First-principles data

C₈H₆N₂O₂S₄ (space group P-1)
functional: r2SCAN-L
hole effective mass mh* harmonically averaged over directions: 1.047 m₀

Rb1 Rh1 S2 (space group R-3m)
functional: HLE17
hole effective mass mh* harmonically averaged over directions: 1.414 m₀

C₆H₁₁NO₂ (space group Pna2₁), at a pressure of 8 GPa
functional: r2SCAN+D3(BJ)
remark: doubtful
hole effective mass mh* harmonically averaged over directions: 1.577 m₀

Na4Ag2I5Cl (space group C2/m)
functional: r2SCAN
hole effective mass mh* harmonically averaged over directions: 0.720 m₀

double perovskite NaBa₂O₆I
functional: BEEF-vdW
remark: doubtful
hole effective mass mh* harmonically averaged over directions: 1.940 m₀

cubic BaZrO3 (space group Pm-3m), -1% biaxial strain in the (110) plane
functional: HISS
remark: doubtful
hole effective mass mh* harmonically averaged over directions: 1.154 m₀

Br6 Ca1 K2 Pb1 (space group Fm-3m)
functional: MGGAC
hole effective mass mh* harmonically averaged over directions: 1.223 m₀
median optical excitation energy: 8.416 eV

PbZrO₃ (lead(II) zirconate) (space group Amm2), strained +3% in shear between [100] and [010]
functional: EV93
hole effective mass mh* harmonically averaged over directions: 0.655 m₀